Calculations on WNi3 (I4/mmm) with MACE-MPA-0 (machine-learned potential) yield a Voigt–Reuss–Hill shear modulus of 108.4 GPa, a Hill-averaged Young's modulus of 284.6 GPa, a C11 of 339.5 GPa, a C12 of 213.4 GPa, a C13 of 195.7 GPa and a C33 of 395.9 GPa. Calculations on Mg₂HgTe₃ (No. 9) with MACE-MPA-0 (machine-learned potential) yield a Voigt–Reuss–Hill shear modulus of 13.17 GPa, a Hill-averaged Young's modulus of 34.96 GPa and a νH of 0.327. With PET-OMAD-S (machine-learned potential), we obtain for Zr6CN5 (C2/m) a Voigt–Reuss–Hill shear modulus of 138.3 GPa, a Hill-averaged Young's modulus of 346.7 GPa and a νH of 0.253. With PET-OMat-S (machine-learned potential), we obtain for Co4InS8 (F-43m) a Voigt–Reuss–Hill shear modulus of 27.18 GPa, a Hill-averaged Young's modulus of 71.82 GPa, a C11 of 91.31 GPa, a C12 of 54.71 GPa, a C44 of 35.44 GPa and a νH of 0.321. With PET-MAD-S 1.6 (machine-learned potential), we obtain for Sc₄Ga₂AlBN₈ (No. 1) a Voigt–Reuss–Hill shear modulus of 90.49 GPa, a Hill-averaged Young's modulus of 217.3 GPa, a highest phonon frequency at q = 0 for the cell used in the calculation of 985.7 cm⁻¹, a νH of 0.201, an isotropic aggregate VP of 7.324 km/s and a speed of sound (shear waves, polycrystal) of 4.482 km/s. Calculations on AuAlSeS (Cm) with GGA-PBEsol yield a Voigt–Reuss–Hill shear modulus of 24.98 GPa, a Hill-averaged Young's modulus of 67.56 GPa, a highest phonon frequency at q = 0 for the cell used in the calculation of 445.3 cm⁻¹, a mixing energy relative to AuAlS₂ and AuAlSe₂ in the R3̄m structure of 5.901 meV/atom, a νH of 0.352 and an isotropic aggregate VP of 4.039 km/s. With HSE06 hybrid DFT, we obtain for YMn₃AlGa₃O₁₂ (No. 148) (remark: not the ground state) a Voigt–Reuss–Hill shear modulus of 119.0 GPa, a Hill-averaged Young's modulus of 303.2 GPa, a largest local magnetic moment (spin contribution) of 3.517 Bohr magnetons, a mixing energy relative to YMn₃Al₄O₁₂ and YMn₃Ga₄O₁₂ in the Im3̄ structure of 2.977 meV/atom, a νH of 0.275 and an isotropic aggregate VP of 8.111 km/s. Calculations on Nb₄AuAlC₂ (No. 187) with PET-OMat-S (machine-learned potential) yield a Voigt–Reuss–Hill shear modulus of 81.56 GPa, a Hill-averaged Young's modulus of 211.0 GPa, a C11 of 276.2 GPa, a C12 of 94.82 GPa, a C13 of 131.0 GPa and a C33 of 267.3 GPa. With MACE-MPA-0 (machine-learned potential), we obtain for Ti₃InS₆ (No. 148) a Voigt–Reuss–Hill shear modulus of 19.50 GPa, a Hill-averaged Young's modulus of 44.52 GPa, a C11 of 110.2 GPa, a C12 of 23.14 GPa, a C13 of -0.36 GPa and a C33 of 12.65 GPa. With EAM (force field), we obtain for Pt₇Ag₆ (No. 166) a Voigt–Reuss–Hill shear modulus of 33.22 GPa, a Hill-averaged Young's modulus of 93.03 GPa, a C11 of 208.3 GPa, a C12 of 138.5 GPa, a C13 of 124.2 GPa and a C33 of 211.3 GPa. With PET-OMat-S (machine-learned potential), we obtain for YZr₃Cu₂ (No. 99) a Voigt–Reuss–Hill shear modulus of 34.27 GPa, a Hill-averaged Young's modulus of 90.81 GPa, a C11 of 130.5 GPa, a C12 of 52.38 GPa, a C13 of 74.86 GPa and a C33 of 113.8 GPa. With MACE-MPA-0 (machine-learned potential), we obtain for Zr₄ZnIn (No. 12) a Voigt–Reuss–Hill shear modulus of 39.25 GPa, a Hill-averaged Young's modulus of 104.7 GPa, a νH of 0.334, an isotropic aggregate VP of 4.739 km/s, a speed of sound (shear waves, polycrystal) of 2.367 km/s and a ΘD (elastic) of 284.2 K. With PET-OMAD-S+D3(BJ) (machine-learned potential), we obtain for ZrS₂Br₂ (No. 2) a Voigt–Reuss–Hill shear modulus of 16.87 GPa, a Hill-averaged Young's modulus of 42.12 GPa and a νH of 0.248. Calculations on Hf₆PdSb (No. 200) with PET-OMat-S (machine-learned potential) yield a Voigt–Reuss–Hill shear modulus of 56.48 GPa, a Hill-averaged Young's modulus of 145.4 GPa, a C11 of 249.8 GPa, a C12 of 45.58 GPa, a C44 of 37.14 GPa and a highest phonon frequency at q = 0 for the cell used in the calculation of 203.3 cm⁻¹. With SevenNet-l3i5 (machine-learned potential), we obtain for TaVGe (No. 189) a Voigt–Reuss–Hill shear modulus of 52.65 GPa, a Hill-averaged Young's modulus of 142.9 GPa, a C11 of 227.5 GPa, a C12 of 131.9 GPa, a C13 of 143.5 GPa and a C33 of 202.8 GPa. With GGA-PBEsol, we obtain for SrCuCo₂F₈ (No. 65) a Voigt–Reuss–Hill shear modulus of 22.40 GPa, a Hill-averaged Young's modulus of 61.57 GPa, a largest local magnetic moment (spin contribution) of 2.728 Bohr magnetons, a νH of 0.374, an isotropic aggregate VP of 5.040 km/s and a speed of sound (shear waves, polycrystal) of 2.258 km/s.